Q: What does DFT-PBEsol give for Y2Ni4AlSi3 (P-4m2)?
A: The density of electronic states g(E) within roughly 0.2 eV on either side of the Fermi level is 0.543 states/eV per atom.